r²SCAN+rVV10 gives FeSe₂ (iron diselenide) (Cmce) an average atomic basin volume of iron from Bader analysis of 10.1 Å^3 and an average atomic basin volume of selenium from Bader analysis of 24.7 Å^3. r²SCAN gives PdO2 (Pnnm) an average atomic basin volume of palladium from Bader analysis of 10.8 Å^3 and an average atomic basin volume of oxygen from Bader analysis of 10.2 Å^3. r²SCAN+rVV10 gives C₁₂H₂₈N₂O₄Pd (P-1) an average atomic basin volume of nitrogen from Bader analysis of 9.2 Å^3, an average atomic basin volume of hydrogen from Bader analysis of 6.6 Å^3, an average atomic basin volume of palladium from Bader analysis of 17.6 Å^3, an average atomic basin volume of carbon from Bader analysis of 8.5 Å^3 and an average atomic basin volume of oxygen from Bader analysis of 16.1 Å^3. r²SCAN+rVV10 gives Ba2LaAlTe5 (Cmc21) an average atomic basin volume of barium from Bader analysis of 28.7 Å^3, an average atomic basin volume of lanthanum from Bader analysis of 23.5 Å^3, an average atomic basin volume of aluminum from Bader analysis of 9.2 Å^3 and an average atomic basin volume of tellurium from Bader analysis of 48.2 Å^3.